Computed values

amorphous InGaZnO$_4$ generated with a cooling rate of 270 K/ps, O atom (bonded to 1 In, 1 Ga and 1 Zn; 3.24 Å from the defect) at interstitial H (charge -1; as H on metal; nearest metals Ga at 1.6 Å, Zn at 3.0 Å, In at 3.0 Å, Zn at 3.1 Å and Ga at 3.2 Å) by HSE06 on r2SCAN geometries (remark: such values missed their lab check; a learned potential made the glass; usually not the lowest form at this charge; includes a lasting rearrangement of the glass) => ¹⁷O NMR quadrupolar coupling parameter C_Q 5.15 MHz